Simulation summary

GaAlNAs (P3m1) by DFT (PBE) → calculated E$_{gap}$ 0.00 eV
α-nickel sulphide by CHGNet 0.3.0 (machine-learned potential) → min. optical phonon freq. at Γ (imag. as negative) -150.8 cm^-1
LiBe$_{2}$SiGe (P4/nmm), biaxially strained by -1.5% in the (001) plane by DFT (PBE) → energy relative to the unstrained structure 3.199 meV/atom, direction-averaged in-plane stress σ$_{ip}$ (positive for tension) -2.665 GPa
YScAlN$_{3}$ (Amm2), under 8 GPa pressure by MACE-MPA-0 (machine-learned potential) → volume 11.6 Å^3/atom
WMo (Cmmm), -1.2% biaxial strain in the (001) plane by MACE-MPA-0 (machine-learned potential) → min. optical phonon freq. at Γ (imag. as negative) 156.8 cm^-1
Cu$_{2}$InAlS$_{4}$ (P$\bar{3}$m1) by SevenNet-l3i5 (machine-learned potential) → Voigt–Reuss–Hill shear modulus 16.00 GPa, isotropic Young's modulus in the Voigt–Reuss–Hill (VRH) scheme 44.39 GPa, C$_{11}$ 76.15 GPa, C$_{12}$ 35.22 GPa, C$_{13}$ 52.40 GPa, C$_{33}$ 250.6 GPa
rocksalt erbium monoantimonide, biaxially strained by -2% in the (111) plane by DFT-LDA → net spin moment 1.31 Bohr magnetons per atom
Nb$_{3}$W$_{3}$PtAl (R3) by SevenNet-l3i5 (machine-learned potential) → formation enthalpy -0.22 eV atom⁻¹
Cs$_{2}$PdC$_{2}$ (P$\bar{3}$m1) by PET-OMat-S+D3(BJ) (machine-learned potential) → C$_{44}$ 4.60 GPa, ν$_{VRH}$ 0.318
corundum-type Ti2O3 (R-3c), +2% biaxial strain in the (10-10) plane by GFN1-xTB (tight binding) → electronic DOS in a window of about ±0.2 eV centered on the Fermi energy 1.900 states/eV per atom, energy relative to the unstrained structure 5.882 meV/atom, direction-averaged in-plane stress σ$_{ip}$ (positive for tension) 4.112 GPa
PbMoO$_{2}$S (P4/mmm) by DFT (PBEsol) → electronic DOS in a window of about ±0.2 eV centered on the Fermi energy 0.543 states/eV per atom
In$_{2}$AsSb (P$\bar{4}$m2) by DFT (PBEsol) → volume 31.4 Å^3/atom
NaCuMnO$_{2}$ (Pnma) by PBE+U → volume 13.5 Å^3/atom
Pb2Zn2Se3Te (Pm) by DFT (PBEsol) → formation enthalpy -0.45 eV atom⁻¹
strontium titanium trioxide (SrTiO$_{3}$) (Amm2) by HSEsol → calculated minimum direct energy gap 3.891 eV [experimental value: SrTiO3 (cubic perovskite, Pm-3m): smallest direct gap = 3.75 eV (Γ-Γ)]
TiPt$_{2}$Se$_{6}$ (P$\bar{3}$m1), biaxially strained by +2.4% in the (0001) plane by PBE+D3(BJ) → energy relative to the unstrained structure 11.66 meV/atom, direction-averaged in-plane stress σ$_{ip}$ (positive for tension) 3.735 GPa